DFT results

Compound & Case & Theory & Remark & Ea,rev (from separately adsorbed products) [eV] \\
\hline
reaction HI* → H* + I* on Ru(0001) precovered with 2.5 acac per nm² & 1.59 nm² cell, acac: acetylacetonate & rev-vdW-DF2 & this method missed its lab check on clean surfaces' barriers; the layer rearranges into a higher form than its reference, and a lower one may exist; a lower path, on which other bonds change too, may exist; the saddle is mainly another motion than the bond's breaking & 2.88 \\
CH3OH* → CH3O* + H* on Mo(321) precovered with 2.7 CH2CHCH2/nm² & surface cell area 1.11 nm² & RPBE//rev-vdW-DF2 & the layer rearranges into a higher form than its reference, and a lower one may exist & 1.62 \\